At the HSE06+D3 level, Mo3Se4Te2 (P3m1) (at 2 GPa) shows a calculated lowest direct bandgap of 1.230 eV.
According to r²SCAN, RuInF6 (ruthenium indium fluoride) (R-3m) (remark: not the ground state; doubtful: the gap is so narrow that the bands may be inverted) has a directional harmonic mean hole mass ⟨1/mh*⟩⁻¹ of 0.281 m₀.
At the GGA-PBEsol level, Zr4CrN5 (zirconium chromium nitride) (R-3m) (ε_[0001] = +3.6%, uniaxial) (remark: doubtful) shows a magnetic moment of 0.21 μB per atom.
At the AM05 level, CuGa3 intermetallic (Cmmm) shows a calculated VBM–CBM gap of 0.00 eV.